DFT results

When Au2AlBS4 in I-4 is calculated with BSE on r²SCAN, the linear dichroism at the B 1s absorption edge is 3.71 Mb.

We ran r2SCAN on Sn2GeO6 in P42/mnm and found that its net magnetic moment μ is 0.00 μB per atom.